Computed values

[HSE06 hybrid DFT] 4H-silicon carbide (#186), point defect C_{i}, 4H polytype, charge 0, spin 1, about Cs symmetry, nucleus: C with 4 Si at 1.85 to 1.91 Å, 3.75 Å from the atom with the most spin, mean of 4 alike: smallest-magnitude principal value of the ¹³C hyperfine tensor = 15.7 MHz, middle principal component of the carbon-13 HFC tensor (ordered by magnitude) = 15.7 MHz, largest-magnitude principal value of the ¹³C hyperfine tensor = 20.4 MHz, core spin-polarisation contribution to the ¹³C Fermi contact term = -0.92 MHz